First-principles data

With PW91, we obtain for Ta₂Br in C2/m (keeping the Ta₂Cl lattice) a DOS within ~0.2 eV of EF of 0.652 states/eV per atom and an average Fermi velocity of 4.266 10⁵ m/s.